Computed values

We ran rev-vdW-DF2 on the surface reaction CH3COH_ads → CH3CO_ads + H_ads on single-crystal Pt(111) (remark: not checked against measurements) and found that its reaction energy (each species adsorbed separately) is -0.11 eV.

We ran RPBE//r²SCAN+rVV10 on the etch step (*Ge)2(*SiH)Ge• + FNO(g) → (*Ge)2(*SiH)GeF + NO(g) (the dangling bond taking F from FNO) on (2×1) Si0.5Ge0.5(100) with one hydrogen atom chemisorbed on each atom of the surface dimers (cell area 1.22 nm²) (remark: not checked against measurements; one random arrangement of the alloy) and found that its reaction energy (from the separated reactants to the adsorbed products, before desorption) is -1.43 eV.

When decomposition of adsorbed Hf(NH2)I3 to adsorbed HfI3 and adsorbed NH2 on Hf/N-terminated HfN(100) is calculated with optB88-vdW//rev-vdW-DF2 (remark: this method puts whole depositions too far uphill), the reaction energy (each species adsorbed separately) is 1.27 eV.

We ran r²SCAN+rVV10 on the reaction Ga-O + NH3 → Ga-NH2 + H-O of one molecule with one Ga-O bond in InGaZnO4 glass (at one 1.85 Å bond selected for low product energy, attacked Ga coordinated by 5 O, leaving O by 1 Ga and 2 In, its other bonds at 97° and 150° to the breaking bond) (remark: this method missed its lab check on reaction energies; a learned potential made the glass; other bonds change too; the search is unsure in glasses with a metal; the attacked bond doesn't fully break; includes a lasting rearrangement of the glass) and found that its reaction energy (from the free gas and the empty glass, negative if favourable) is -0.22 eV.

We ran RPBE//rev-vdW-DF2 on CH3CCH_ads → CH3CC_ads + H_ads on aluminum-terminated Ni2Al3(10-11) (remark: not checked against measurements) and found that its reaction energy (each species adsorbed separately) is 0.40 eV.

We ran r²SCAN+rVV10//rev-vdW-DF2 on the reaction hfac* + HCOOH* → Hhfac* + HCOO* on Rh(100) (Hhfac: hexafluoroacetylacetone (enol), hfac: hexafluoroacetylacetonate) (remark: not checked against measurements) and found that its reaction energy (each species adsorbed separately) is -0.77 eV.

When the ligand transfer F* + AlCl2(CH3) → Cl* + AlFCl(CH3), which hands Cl to a top Sn atom (originally bonded to 5 O and 1 F) on fluorinated rutile SnO2(110), with 9.3 F per nm² (1.29 nm² cell) is calculated with r²SCAN+rVV10 (remark: not checked against measurements; sensitive to the slab's thickness; the product has a lower form), the reaction energy (from the separated reactants to the separated products) is 1.29 eV and the desorption energy of the gaseous product is 3.07 eV.

We ran r²SCAN+rVV10 on the reaction Si-O + H2S → Si-SH + H-O of one molecule with one Si-O bond in phosphosilicate glass (PSG) with P:Si = 1:8 (Si32P4O74 model) (lowest located in a site search for this bond type) (remark: this method missed its lab check on reaction energies; the glass is a bond-switching model) and found that its reaction energy (from the free gas and the empty glass, negative if favourable) is 0.07 eV.

When the reaction AlH(Cp)* → Al(Cp)* + H* on Al-terminated D023-ZrAl3(110) is calculated with RPBE//rev-vdW-DF2 (remark: this method puts whole depositions too far uphill), the reaction energy (each species adsorbed separately) is -0.10 eV.

When the reaction Zr(N(CH3)2)3(Cp)* → Zr(N(CH3)2)3* + (Cp)* on Si-terminated ZrSi2(021) (axes c < a < b) is calculated with rev-vdW-DF2 (remark: this method puts whole depositions too far uphill), the reaction energy (each species adsorbed separately) is -0.63 eV.

We ran rev-vdW-DF2 on SiH3N(CH3)2* dissociation to SiH2N(CH3)2* and H* on Mo/Si-terminated t-MoSi2(110) (remark: not checked against measurements) and found that its reaction energy (each species adsorbed separately) is -0.05 eV.

We ran optB88-vdW//rev-vdW-DF2 on the reaction SiH4* + I* → SiH3* + HI* on Si-terminated NbSi2(10-12) precovered with 5.2 I per nm² (1.53 nm² cell) (remark: not checked against measurements; the layer rearranges into a higher form than its reference, and a lower one may exist; an adsorbed state may be short-lived) and found that its reaction energy (each species adsorbed separately) is 0.52 eV.